First-principles data

CeAsSb (P4/nmm) | hybrid DFT (HSE06) (remark: doubtful: it includes the strain energy of another functional's geometry) | E_form -1.10 eV per atom